Simulation summary

Within PBE, Ta₂MoCN₂ (space group Amm2, No. 38) is found to have a unit-cell edge length a of 2.902 Å, a b of 9.173 Å, a c-axis lattice parameter of 5.184 Å, a calculated density of 11.98 g/cc, a mean nearest-neighbor separation of 2.069 Å and a mean interatomic distance between carbon and its 5 nearest neighbouring atoms of 2.150 Å.

A neutral vacancy on the P sublattice (VP) (site 2 of 2) in In₄P₃As (space group I-42m, No. 121) (32-atom supercell) was studied in r2SCAN, where its average outward movement of the atoms coordinating the defect site equals -0.198 Å and its maximum displacement of a host atom from its unrelaxed position equals 0.211 Å.

BaPbTi2O6 (space group I4mm) was studied in r2SCAN (remark: doubtful: the cell and its end members may not have kept one structure), where its mixing energy relative to BaTiO₃ and PbTiO₃ in the P4mm structure equals 3.562 meV/atom.

Within HSE06@PBE, the (100) surface plane of Sr₂Ca₂SiGe (space group Pmn2₁, No. 31) (d_slab = 9.8 Å) is found to have a theoretical energy gap of 0.59 eV.

Within PBE, the (110) surface plane of Ni (space group Fm-3m, No. 225) (d_slab = 9.9 Å) is found to have a surface energy of 2.25 J m-2. Measurements on Ni (Fm-3m) find a mean surface energy of 2.28 J/m².

Within RPBE, the (001) surface of GeO2 (space group I41/amd) (6.8 Å film) (remark: doubtful: it includes the strain energy of another functional's geometry) is found to have a surface energy of 1.39 J m-2.

Within r2SCAN, kotulskite (PdTe) (space group P6₃/mmc, No. 194) is found to have a D(E) averaged from about 0.4 eV below to about 0.4 eV above EF of 0.494 states/eV per atom.

HfNbCrN₃ (space group P3m1, No. 156) was studied in PBE, where its unit-cell edge length a equals 3.168 Å, its c-axis lattice parameter equals 7.323 Å, its calculated density equals 9.534 g/cc, its mean nearest-neighbor separation equals 2.105 Å and its smallest interatomic separation equals 1.916 Å.

A sheet of SiAs was studied in HSE06, where its IP equals 5.86 eV.

A neutral vacancy on the F sublattice (VF) in cubic RbCdF₃ (40-atom supercell) was studied in r2SCAN, where its largest single-site spin moment (m_max) equals 0.102 Bohr magnetons.

Within PBE, the (100) surface plane of VNbO₄ (space group I-4m2, No. 119) (d_slab = 7.7 Å) is found to have a net magnetization of 0.33 μB per atom.

Within PET-OMat-S (machine-learned potential), the (111) surface plane of Ge-I (film thickness: 10.0 Å, termination: H) is found to have an excess energy per unit surface area vs. the bulk and free H₂ molecules of 0.223 J m-2.